Computed values

A Zn atom (bonded to 4 O; 2.40 Å from the defect) at interstitial H (charge +1; as a hydroxyl; nearest metals Zn at 2.4 Å, In at 2.6 Å, Zn at 2.6 Å, Zn at 2.8 Å and In at 2.9 Å) in low-density amorphous InGaZnO4 (5.24 g/cm³) was studied in HSE06 on r²SCAN geometries (remark: such values missed their lab check; a learned potential made the glass), where its nuclear quadrupole coupling constant C_Q of ⁶⁷Zn equals -29.2 MHz.